Computed values

When RbBi(SeO4)2 (P-3) is calculated with r2SCAN + spin-orbit coupling, the valence spin splitting is 0.00 meV, the valence spin splitting coefficient α is 0.00 eV Å, the conduction spin splitting is 0.00 meV and the conduction spin splitting coefficient α is 0.00 eV Å.